formula, symmetry, case, theory, remark, result
Bi2MoO6, "P42/mnm, tetragonal", "substitutional Sn on the Bi site (Sn_Bi), with 25% tin", DFT-r2SCAN, "doubtful: the moment doesn't fit the electron count, so bands are partly filled on this k-mesh", net magnetic moment of the simulation cell (spin only) 0.875 μB; largest on-site spin moment 0.500 μB
Ti5Co4Al(101) surface, "P4/mmm, tetragonal", thickness t = 8.5 Å, DFT-PBEsol, -, net spin moment 0.28 Bohr magnetons per atom